Relaxed structures from a DFT study of S at the coincidence interface of Mo(110) with Ta-terminated WC-type TaN(0001)

They can include metastable forms and reference structures, such as a clean host or a free molecule. Learned potentials proposed many of the starting structures, and made any amorphous part.

A slab (Mo90N42STa56), relaxed in r2SCAN with the first 43 atoms held:
189
Lattice="0 7.7175 0 -13.6428 0 0 0 0 35.09" pbc="T T F"
N -2.921 0.584 13.675
N -5.828 1.098 13.682
N -8.746 1.564 13.696
N -11.68 2.104 13.707
N -0.978 2.755 13.675
N -3.889 3.339 13.678
N -6.8 3.826 13.684
N -9.723 4.302 13.704
N -12.662 4.89 13.697
N -1.952 5.534 13.675
N -4.857 6.083 13.681
N -7.773 6.551 13.688
N -10.701 7.053 13.709
N 0 7.683 13.682
Ta -1.297 1.133 15.141
Ta -12.984 3.204 15.148
Ta -2.275 3.939 15.149
Ta -0.32 6.031 15.143
Ta -11.999 0.39 15.154
Ta -4.219 1.757 15.163
Ta -7.124 2.152 15.162
Ta -10.029 2.562 15.171
Ta -5.192 4.478 15.163
Ta -8.088 4.849 15.164
Ta -11.01 5.319 15.166
Ta -3.247 6.723 15.158
Ta -6.16 7.177 15.162
Ta -9.056 7.554 15.168
Mo -5.319 0.777 17.499
Mo -13.533 0.854 17.535
Mo -8.064 0.914 17.482
Mo -10.793 0.975 17.549
Mo -6.231 3.389 17.485
Mo -0.805 3.413 17.541
Mo -8.98 3.528 17.492
Mo -4.416 5.9 17.528
Mo -7.147 6.01 17.481
Mo -9.89 6.125 17.516
Mo -2.626 0.784 17.587
Mo -3.522 3.332 17.566
Mo -11.696 3.512 17.573
Mo -12.614 6.034 17.56
Mo -1.721 5.962 17.573
S -8.725 1.637 4.754
Ta -12.041 0.504 6.515
Ta -1.284 1.081 6.503
Ta -4.198 1.631 6.506
Ta -7.078 2.184 6.48
Ta -10.099 2.745 6.486
Ta -12.982 3.276 6.512
Ta -2.254 3.838 6.503
Ta -5.176 4.38 6.508
Ta -8.103 4.942 6.517
Ta -11.038 5.47 6.519
Ta -0.311 6.03 6.507
Ta -3.23 6.592 6.502
Ta -6.132 7.11 6.508
Ta -9.097 7.626 6.486
N -8.759 1.61 7.93
N -2.906 0.527 7.971
N -5.822 1.067 7.971
N -11.692 2.165 7.978
N -0.963 2.729 7.974
N -3.881 3.283 7.972
N -6.8 3.826 7.975
N -9.738 4.37 7.98
N -12.66 4.924 7.98
N -1.935 5.488 7.973
N -4.86 6.04 7.971
N -7.783 6.562 7.972
N -10.715 7.119 7.979
N -13.627 7.687 7.975
Ta -12.005 0.506 9.384
Ta -1.288 1.072 9.38
Ta -4.211 1.627 9.38
Ta -7.135 2.164 9.371
Ta -10.059 2.705 9.376
Ta -12.983 3.267 9.386
Ta -2.263 3.832 9.38
Ta -5.186 4.379 9.382
Ta -8.112 4.913 9.384
Ta -11.034 5.462 9.391
Ta -0.314 6.028 9.383
Ta -3.237 6.59 9.379
Ta -6.163 7.132 9.379
Ta -9.085 7.669 9.374
N -2.913 0.534 10.82
N -5.836 1.074 10.822
N -8.758 1.601 10.822
N -11.681 2.153 10.831
N -0.965 2.73 10.823
N -3.887 3.291 10.822
N -6.809 3.82 10.824
N -9.732 4.351 10.833
N -12.658 4.917 10.831
N -1.939 5.493 10.822
N -4.861 6.044 10.821
N -7.784 6.57 10.826
N -10.705 7.111 10.832
N -13.632 7.682 10.825
Ta -12.008 0.488 12.273
Ta -1.292 1.084 12.263
Ta -4.215 1.649 12.266
Ta -7.134 2.165 12.267
Ta -10.058 2.682 12.274
Ta -12.983 3.258 12.271
Ta -2.267 3.851 12.264
Ta -5.188 4.398 12.267
Ta -8.109 4.906 12.272
Ta -11.034 5.44 12.277
Ta -0.317 6.031 12.267
Ta -3.242 6.612 12.265
Ta -6.161 7.142 12.267
Ta -9.083 7.651 12.271
Mo -4.435 2.129 19.746
Mo -9.877 2.177 19.734
Mo -7.156 2.156 19.708
Mo -8.063 4.739 19.711
Mo -5.343 4.708 19.73
Mo -10.79 4.751 19.747
Mo -8.969 7.319 19.721
Mo -6.249 7.289 19.715
Mo -1.694 2.133 19.784
Mo -12.619 2.169 19.78
Mo -13.527 4.729 19.797
Mo -2.607 4.699 19.769
Mo -11.706 7.321 19.761
Mo -3.522 7.271 19.759
Mo -0.788 7.289 19.797
Mo -13.519 0.869 21.991
Mo -10.788 0.877 21.974
Mo -8.067 0.873 21.954
Mo -5.345 0.86 21.961
Mo -2.618 0.863 21.988
Mo -11.695 3.446 21.983
Mo -8.973 3.449 21.959
Mo -6.253 3.437 21.955
Mo -3.527 3.431 21.98
Mo -0.792 3.441 21.992
Mo -12.605 6.015 21.988
Mo -9.881 6.024 21.966
Mo -7.16 6.014 21.953
Mo -4.435 6.003 21.97
Mo -1.707 6.012 21.992
Mo -12.61 2.158 24.213
Mo -9.88 2.158 24.203
Mo -7.155 2.159 24.197
Mo -4.431 2.16 24.203
Mo -1.699 2.158 24.214
Mo -13.52 4.73 24.213
Mo -10.789 4.73 24.208
Mo -8.062 4.732 24.197
Mo -5.34 4.732 24.2
Mo -2.61 4.73 24.212
Mo -11.7 7.303 24.212
Mo -8.971 7.304 24.198
Mo -6.248 7.305 24.198
Mo -3.521 7.304 24.208
Mo -0.788 7.303 24.214
Mo -10.787 0.872 26.447
Mo -8.063 0.873 26.44
Mo -5.339 0.872 26.442
Mo -2.612 0.873 26.448
Mo -11.698 3.445 26.449
Mo -8.971 3.445 26.441
Mo -6.247 3.444 26.44
Mo -3.522 3.445 26.446
Mo -9.879 6.018 26.444
Mo -7.155 6.017 26.439
Mo -4.431 6.017 26.444
Mo -1.701 6.018 26.45
Mo -13.52 0.872 26.452
Mo -0.789 3.445 26.451
Mo -12.608 6.017 26.451
Mo -12.61 2.157 28.573
Mo -9.879 2.156 28.571
Mo -7.154 2.16 28.569
Mo -4.427 2.165 28.572
Mo -1.698 2.164 28.574
Mo -13.521 4.732 28.574
Mo -10.788 4.728 28.572
Mo -8.062 4.73 28.569
Mo -5.336 4.737 28.57
Mo -2.607 4.737 28.573
Mo -11.699 7.301 28.572
Mo -8.97 7.301 28.57
Mo -6.245 7.307 28.569
Mo -3.518 7.31 28.573
Mo -0.788 7.307 28.574

A slab (Mo90N42STa56), relaxed in r2SCAN with the first 43 atoms held:
189
Lattice="0 7.7175 0 -13.6428 0 0 0 0 35.09" pbc="T T F"
N -2.921 0.584 13.675
N -5.828 1.098 13.682
N -8.746 1.564 13.696
N -11.68 2.104 13.707
N -0.978 2.755 13.675
N -3.889 3.339 13.678
N -6.8 3.826 13.684
N -9.723 4.302 13.704
N -12.662 4.89 13.697
N -1.952 5.534 13.675
N -4.857 6.083 13.681
N -7.773 6.551 13.688
N -10.701 7.053 13.709
N 0 7.683 13.682
Ta -1.297 1.133 15.141
Ta -12.984 3.204 15.148
Ta -2.275 3.939 15.149
Ta -0.32 6.031 15.143
Ta -11.999 0.39 15.154
Ta -4.219 1.757 15.163
Ta -7.124 2.152 15.162
Ta -10.029 2.562 15.171
Ta -5.192 4.478 15.163
Ta -8.088 4.849 15.164
Ta -11.01 5.319 15.166
Ta -3.247 6.723 15.158
Ta -6.16 7.177 15.162
Ta -9.056 7.554 15.168
Mo -5.319 0.777 17.499
Mo -13.533 0.854 17.535
Mo -8.064 0.914 17.482
Mo -10.793 0.975 17.549
Mo -6.231 3.389 17.485
Mo -0.805 3.413 17.541
Mo -8.98 3.528 17.492
Mo -4.416 5.9 17.528
Mo -7.147 6.01 17.481
Mo -9.89 6.125 17.516
Mo -2.626 0.784 17.587
Mo -3.522 3.332 17.566
Mo -11.696 3.512 17.573
Mo -12.614 6.034 17.56
Mo -1.721 5.962 17.573
S -1.902 5.51 4.748
Ta -11.994 0.514 6.513
Ta -1.28 1.089 6.512
Ta -4.22 1.621 6.512
Ta -7.136 2.17 6.508
Ta -10.051 2.724 6.509
Ta -12.95 3.248 6.51
Ta -2.274 3.775 6.479
Ta -5.223 4.368 6.511
Ta -8.108 4.936 6.507
Ta -11.018 5.481 6.513
Ta -0.254 6.044 6.478
Ta -3.279 6.613 6.479
Ta -6.164 7.138 6.51
Ta -9.077 7.689 6.51
N -1.937 5.479 7.922
N -2.917 0.525 7.971
N -5.841 1.071 7.977
N -8.757 1.619 7.98
N -11.68 2.171 7.977
N -0.96 2.71 7.967
N -3.895 3.274 7.971
N -6.807 3.828 7.975
N -9.728 4.372 7.98
N -12.642 4.92 7.974
N -4.872 6.034 7.972
N -7.786 6.582 7.979
N -10.702 7.128 7.981
N -13.62 7.685 7.974
Ta -12.006 0.506 9.387
Ta -1.29 1.064 9.377
Ta -4.214 1.623 9.382
Ta -7.137 2.168 9.386
Ta -10.058 2.712 9.388
Ta -12.983 3.267 9.38
Ta -2.264 3.828 9.364
Ta -5.186 4.38 9.379
Ta -8.11 4.921 9.386
Ta -11.031 5.467 9.389
Ta -0.312 6.024 9.368
Ta -3.239 6.584 9.367
Ta -6.163 7.133 9.385
Ta -9.085 7.674 9.388
N -2.913 0.53 10.819
N -5.836 1.075 10.826
N -8.758 1.604 10.834
N -11.683 2.155 10.831
N -0.965 2.728 10.818
N -3.886 3.29 10.819
N -6.808 3.823 10.828
N -9.732 4.355 10.835
N -12.659 4.917 10.826
N -1.939 5.49 10.81
N -4.859 6.042 10.821
N -7.784 6.571 10.831
N -10.707 7.112 10.836
N -13.633 7.678 10.822
Ta -12.01 0.488 12.273
Ta -1.293 1.083 12.261
Ta -4.214 1.648 12.266
Ta -7.134 2.166 12.272
Ta -10.06 2.684 12.278
Ta -12.985 3.258 12.269
Ta -2.267 3.85 12.258
Ta -5.187 4.398 12.267
Ta -8.108 4.907 12.274
Ta -11.035 5.441 12.277
Ta -0.318 6.03 12.262
Ta -3.241 6.61 12.261
Ta -6.16 7.142 12.27
Ta -9.084 7.651 12.277
Mo -4.435 2.128 19.747
Mo -9.878 2.176 19.734
Mo -7.157 2.155 19.709
Mo -10.791 4.749 19.747
Mo -8.063 4.738 19.711
Mo -5.344 4.707 19.73
Mo -8.97 7.318 19.721
Mo -6.25 7.288 19.715
Mo -1.695 2.132 19.784
Mo -12.62 2.168 19.781
Mo -13.528 4.728 19.797
Mo -2.607 4.698 19.769
Mo -11.707 7.32 19.761
Mo -3.523 7.27 19.759
Mo -0.789 7.288 19.798
Mo -13.521 0.867 21.991
Mo -10.789 0.875 21.975
Mo -8.068 0.871 21.955
Mo -5.346 0.858 21.962
Mo -2.619 0.862 21.989
Mo -11.696 3.444 21.983
Mo -8.975 3.448 21.959
Mo -6.254 3.435 21.956
Mo -3.528 3.43 21.981
Mo -0.794 3.439 21.993
Mo -12.606 6.013 21.989
Mo -9.882 6.022 21.966
Mo -7.162 6.012 21.953
Mo -4.437 6.001 21.971
Mo -1.708 6.01 21.993
Mo -12.612 2.155 24.213
Mo -9.882 2.155 24.203
Mo -7.157 2.156 24.198
Mo -4.433 2.157 24.204
Mo -1.701 2.155 24.215
Mo -13.522 4.727 24.214
Mo -10.792 4.727 24.209
Mo -8.064 4.729 24.198
Mo -5.342 4.729 24.201
Mo -2.612 4.727 24.213
Mo -11.702 7.3 24.212
Mo -8.973 7.301 24.199
Mo -6.25 7.302 24.199
Mo -3.523 7.301 24.209
Mo -0.79 7.3 24.215
Mo -10.79 0.869 26.447
Mo -8.065 0.87 26.441
Mo -5.342 0.868 26.443
Mo -2.614 0.869 26.449
Mo -11.7 3.441 26.45
Mo -8.973 3.442 26.442
Mo -6.25 3.441 26.441
Mo -3.525 3.442 26.447
Mo -9.881 6.014 26.445
Mo -7.158 6.014 26.44
Mo -4.433 6.014 26.445
Mo -13.523 0.869 26.453
Mo -0.791 3.441 26.452
Mo -12.611 6.014 26.452
Mo -1.703 6.014 26.451
Mo -12.613 2.153 28.574
Mo -9.881 2.152 28.572
Mo -7.157 2.156 28.57
Mo -4.43 2.161 28.573
Mo -1.701 2.16 28.575
Mo -13.524 4.728 28.575
Mo -10.791 4.724 28.573
Mo -8.065 4.726 28.57
Mo -5.339 4.733 28.571
Mo -2.611 4.733 28.574
Mo -11.702 7.297 28.573
Mo -8.973 7.297 28.571
Mo -6.248 7.303 28.57
Mo -3.521 7.306 28.574
Mo -0.791 7.303 28.575

A slab (Mo90N42STa56), relaxed in r2SCAN with the first 43 atoms held:
189
Lattice="0 7.7175 0 -13.6428 0 0 0 0 35.09" pbc="T T F"
N -2.921 0.584 13.675
N -5.828 1.098 13.682
N -8.746 1.564 13.696
N -11.68 2.104 13.707
N -0.978 2.755 13.675
N -3.889 3.339 13.678
N -6.8 3.826 13.684
N -9.723 4.302 13.704
N -12.662 4.89 13.697
N -1.952 5.534 13.675
N -4.857 6.083 13.681
N -7.773 6.551 13.688
N -10.701 7.053 13.709
N 0 7.683 13.682
Ta -1.297 1.133 15.141
Ta -12.984 3.204 15.148
Ta -2.275 3.939 15.149
Ta -0.32 6.031 15.143
Ta -11.999 0.39 15.154
Ta -4.219 1.757 15.163
Ta -7.124 2.152 15.162
Ta -10.029 2.562 15.171
Ta -5.192 4.478 15.163
Ta -8.088 4.849 15.164
Ta -11.01 5.319 15.166
Ta -3.247 6.723 15.158
Ta -6.16 7.177 15.162
Ta -9.056 7.554 15.168
Mo -5.319 0.777 17.499
Mo -13.533 0.854 17.535
Mo -8.064 0.914 17.482
Mo -10.793 0.975 17.549
Mo -6.231 3.389 17.485
Mo -0.805 3.413 17.541
Mo -8.98 3.528 17.492
Mo -4.416 5.9 17.528
Mo -7.147 6.01 17.481
Mo -9.89 6.125 17.516
Mo -2.626 0.784 17.587
Mo -3.522 3.332 17.566
Mo -11.696 3.512 17.573
Mo -12.614 6.034 17.56
Mo -1.721 5.962 17.573
Ta -12.003 0.514 6.506
Ta -1.284 1.071 6.501
Ta -4.21 1.624 6.5
Ta -7.134 2.17 6.505
Ta -10.056 2.718 6.508
Ta -12.978 3.272 6.504
Ta -2.259 3.829 6.5
Ta -5.185 4.379 6.502
Ta -8.108 4.925 6.506
Ta -11.029 5.474 6.507
Ta -0.309 6.03 6.503
Ta -3.235 6.586 6.5
Ta -6.16 7.134 6.503
Ta -9.082 7.68 6.507
N -2.911 0.523 7.968
N -5.835 1.071 7.971
N -8.758 1.614 7.976
N -11.68 2.165 7.975
N -0.961 2.725 7.97
N -3.886 3.28 7.968
N -6.809 3.824 7.972
N -9.732 4.368 7.977
N -12.655 4.924 7.974
N -1.936 5.484 7.968
N -4.86 6.035 7.969
N -7.784 6.577 7.974
N -10.706 7.125 7.976
N -13.629 7.683 7.971
Ta -12.007 0.506 9.383
Ta -1.288 1.07 9.376
Ta -4.213 1.625 9.376
Ta -7.136 2.166 9.381
Ta -10.059 2.708 9.386
Ta -12.982 3.266 9.381
Ta -2.263 3.829 9.376
Ta -5.187 4.379 9.378
Ta -8.11 4.918 9.383
Ta -11.033 5.465 9.385
Ta -0.314 6.027 9.379
Ta -3.238 6.587 9.376
Ta -6.162 7.132 9.379
Ta -9.085 7.671 9.385
N -2.913 0.534 10.819
N -5.835 1.074 10.823
N -8.758 1.602 10.832
N -11.682 2.153 10.831
N -0.964 2.729 10.821
N -3.887 3.29 10.819
N -6.809 3.822 10.825
N -9.733 4.354 10.833
N -12.657 4.916 10.827
N -1.939 5.491 10.819
N -4.861 6.042 10.821
N -7.783 6.57 10.829
N -10.707 7.111 10.833
N -13.632 7.681 10.823
Ta -12.009 0.488 12.272
Ta -1.292 1.083 12.262
Ta -4.215 1.648 12.265
Ta -7.134 2.166 12.27
Ta -10.059 2.683 12.277
Ta -12.984 3.258 12.269
Ta -2.267 3.85 12.262
Ta -5.187 4.398 12.267
Ta -8.109 4.907 12.272
Ta -11.034 5.44 12.276
Ta -0.317 6.03 12.265
Ta -3.241 6.611 12.264
Ta -6.16 7.142 12.268
Ta -9.084 7.651 12.275
Mo -4.435 2.128 19.747
Mo -9.877 2.176 19.733
Mo -7.158 2.154 19.707
Mo -10.792 4.748 19.748
Mo -8.062 4.737 19.712
Mo -5.345 4.707 19.73
Mo -8.971 7.317 19.722
Mo -6.249 7.289 19.716
Mo -1.696 2.132 19.785
Mo -12.621 2.167 19.781
Mo -13.528 4.729 19.795
Mo -2.607 4.698 19.769
Mo -11.707 7.32 19.761
Mo -3.523 7.268 19.757
Mo -0.789 7.288 19.797
Mo -13.52 0.866 21.989
Mo -10.791 0.876 21.977
Mo -8.069 0.871 21.956
Mo -5.349 0.855 21.959
Mo -2.62 0.86 21.991
Mo -11.696 3.446 21.981
Mo -8.976 3.446 21.961
Mo -6.254 3.433 21.958
Mo -3.531 3.428 21.979
Mo -0.794 3.439 21.994
Mo -12.608 6.011 21.991
Mo -9.88 6.021 21.965
Mo -7.165 6.011 21.952
Mo -4.437 6.001 21.973
Mo -1.708 6.009 21.992
Mo -12.615 2.156 24.218
Mo -9.884 2.157 24.205
Mo -7.158 2.152 24.2
Mo -4.432 2.153 24.209
Mo -1.702 2.154 24.199
Mo -13.523 4.729 24.218
Mo -10.796 4.729 24.214
Mo -8.066 4.728 24.198
Mo -5.35 4.731 24.193
Mo -2.615 4.725 24.214
Mo -11.696 7.296 24.204
Mo -8.973 7.299 24.2
Mo -6.249 7.298 24.204
Mo -3.524 7.296 24.213
Mo -0.789 7.3 24.216
Mo -13.503 0.899 26.408
Mo -10.788 0.872 26.445
Mo -8.063 0.87 26.444
Mo -8.979 3.439 26.447
Mo -6.255 3.435 26.438
Mo -3.546 3.409 26.402
Mo -9.882 6.018 26.444
Mo -7.16 6.007 26.439
Mo -1.704 6.013 26.448
Mo -5.335 0.844 26.454
Mo -2.603 0.856 26.461
Mo -11.71 3.463 26.461
Mo -0.804 3.452 26.463
Mo -12.622 6.021 26.47
Mo -4.425 6.003 26.462
Mo -7.162 2.15 28.57
Mo -4.421 2.14 28.552
Mo -12.625 2.17 28.553
Mo -9.879 2.154 28.573
Mo -1.703 2.157 28.566
Mo -10.807 4.739 28.578
Mo -8.076 4.726 28.569
Mo -5.356 4.722 28.567
Mo -2.669 4.657 28.591
Mo -11.688 7.304 28.57
Mo -8.965 7.294 28.571
Mo -6.236 7.286 28.575
Mo -0.734 7.373 28.592
Mo -13.536 4.744 28.656
Mo -3.511 7.286 28.655
S -1.709 6.018 30.297

A slab (Mo89N42STa56), relaxed in r2SCAN with the first 43 atoms held:
188
Lattice="0 7.7175 0 -13.6428 0 0 0 0 35.09" pbc="T T F"
N -2.921 0.584 13.675
N -5.828 1.098 13.682
N -8.746 1.564 13.696
N -11.68 2.104 13.707
N -0.978 2.755 13.675
N -3.889 3.339 13.678
N -6.8 3.826 13.684
N -9.723 4.302 13.704
N -12.662 4.89 13.697
N -1.952 5.534 13.675
N -4.857 6.083 13.681
N -7.773 6.551 13.688
N -10.701 7.053 13.709
N 0 7.683 13.682
Ta -1.297 1.133 15.141
Ta -12.984 3.204 15.148
Ta -2.275 3.939 15.149
Ta -0.32 6.031 15.143
Ta -11.999 0.39 15.154
Ta -4.219 1.757 15.163
Ta -7.124 2.152 15.162
Ta -10.029 2.562 15.171
Ta -5.192 4.478 15.163
Ta -8.088 4.849 15.164
Ta -11.01 5.319 15.166
Ta -3.247 6.723 15.158
Ta -6.16 7.177 15.162
Ta -9.056 7.554 15.168
Mo -5.319 0.777 17.499
Mo -13.533 0.854 17.535
Mo -8.064 0.914 17.482
Mo -10.793 0.975 17.549
Mo -6.231 3.389 17.485
Mo -0.805 3.413 17.541
Mo -8.98 3.528 17.492
Mo -4.416 5.9 17.528
Mo -7.147 6.01 17.481
Mo -9.89 6.125 17.516
Mo -2.626 0.784 17.587
Mo -3.522 3.332 17.566
Mo -11.696 3.512 17.573
Mo -12.614 6.034 17.56
Mo -1.721 5.962 17.573
S -2.877 0.548 4.747
Ta -11.992 0.521 6.511
Ta -1.229 1.084 6.477
Ta -4.254 1.651 6.479
Ta -7.139 2.174 6.512
Ta -10.051 2.727 6.51
Ta -12.969 3.272 6.511
Ta -2.255 3.846 6.511
Ta -5.194 4.375 6.513
Ta -8.11 4.925 6.51
Ta -11.025 5.481 6.508
Ta -0.282 6.006 6.508
Ta -3.25 6.532 6.478
Ta -6.197 7.123 6.512
Ta -9.082 7.69 6.508
N -2.912 0.519 7.921
N -5.847 1.071 7.973
N -8.76 1.618 7.98
N -11.676 2.168 7.979
N -0.952 2.726 7.972
N -3.892 3.281 7.971
N -6.815 3.824 7.979
N -9.731 4.373 7.981
N -12.655 4.929 7.976
N -1.935 5.468 7.966
N -4.869 6.028 7.971
N -7.782 6.581 7.977
N -10.702 7.128 7.979
N -13.617 7.679 7.972
Ta -12.006 0.508 9.387
Ta -1.287 1.067 9.366
Ta -4.213 1.622 9.367
Ta -7.138 2.167 9.386
Ta -10.059 2.711 9.389
Ta -12.98 3.266 9.385
Ta -2.265 3.824 9.377
Ta -5.189 4.377 9.384
Ta -8.111 4.92 9.387
Ta -11.032 5.468 9.387
Ta -0.315 6.027 9.378
Ta -3.239 6.585 9.364
Ta -6.16 7.132 9.381
Ta -9.085 7.673 9.388
N -2.913 0.532 10.809
N -5.833 1.074 10.823
N -8.758 1.603 10.834
N -11.682 2.154 10.834
N -0.964 2.726 10.819
N -3.887 3.286 10.819
N -6.81 3.823 10.829
N -9.733 4.356 10.836
N -12.658 4.918 10.828
N -1.94 5.491 10.817
N -4.859 6.043 10.82
N -7.783 6.571 10.831
N -10.707 7.111 10.834
N -13.633 7.681 10.822
Ta -12.01 0.488 12.273
Ta -1.293 1.083 12.258
Ta -4.214 1.647 12.262
Ta -7.134 2.166 12.271
Ta -10.059 2.684 12.279
Ta -12.985 3.258 12.27
Ta -2.268 3.849 12.261
Ta -5.187 4.397 12.267
Ta -8.109 4.907 12.274
Ta -11.035 5.441 12.277
Ta -0.318 6.03 12.265
Ta -3.241 6.611 12.26
Ta -6.16 7.142 12.268
Ta -9.083 7.651 12.277
Mo -4.435 2.126 19.747
Mo -9.878 2.173 19.732
Mo -7.156 2.154 19.71
Mo -10.795 4.748 19.745
Mo -8.066 4.737 19.708
Mo -5.344 4.704 19.731
Mo -8.97 7.315 19.721
Mo -6.251 7.286 19.716
Mo -1.699 2.13 19.786
Mo -12.623 2.164 19.778
Mo -13.533 4.724 19.799
Mo -2.612 4.697 19.769
Mo -11.712 7.317 19.761
Mo -3.526 7.267 19.76
Mo -0.792 7.286 19.799
Mo -13.53 0.865 21.993
Mo -10.795 0.871 21.972
Mo -8.072 0.867 21.954
Mo -5.347 0.852 21.96
Mo -2.625 0.857 21.994
Mo -11.7 3.438 21.977
Mo -8.98 3.444 21.953
Mo -6.259 3.431 21.95
Mo -3.532 3.426 21.988
Mo -0.798 3.437 21.987
Mo -12.612 6.009 21.988
Mo -9.885 6.018 21.964
Mo -7.161 6.005 21.955
Mo -4.439 5.998 21.975
Mo -1.715 6.008 21.991
Mo -12.62 2.148 24.212
Mo -9.889 2.148 24.194
Mo -1.715 2.136 24.225
Mo -7.16 2.152 24.189
Mo -4.443 2.152 24.204
Mo -13.534 4.718 24.206
Mo -10.798 4.722 24.199
Mo -8.07 4.722 24.195
Mo -5.342 4.733 24.21
Mo -2.616 4.72 24.213
Mo -11.709 7.293 24.205
Mo -8.979 7.294 24.191
Mo -6.259 7.297 24.198
Mo -3.53 7.294 24.218
Mo -0.795 7.292 24.214
Mo -5.33 0.844 26.444
Mo -10.796 0.856 26.445
Mo -8.074 0.87 26.418
Mo -11.705 3.435 26.439
Mo -8.984 3.432 26.431
Mo -6.254 3.438 26.432
Mo -3.532 3.434 26.444
Mo -0.802 3.43 26.445
Mo -12.618 5.998 26.43
Mo -9.89 6.011 26.443
Mo -7.165 6.009 26.44
Mo -13.532 0.859 26.454
Mo -2.626 0.862 26.456
Mo -4.436 6.009 26.45
Mo -1.732 6.024 26.453
Mo -4.462 2.181 28.532
Mo -1.71 2.214 28.533
Mo -5.348 4.663 28.529
Mo -2.597 4.696 28.537
Mo -6.331 7.3 28.54
Mo -0.721 7.289 28.544
Mo -9.881 2.111 28.563
Mo -7.164 2.134 28.555
Mo -12.607 2.18 28.559
Mo -13.533 4.734 28.561
Mo -10.805 4.75 28.562
Mo -8.086 4.686 28.556
Mo -11.744 7.298 28.572
Mo -8.944 7.281 28.57
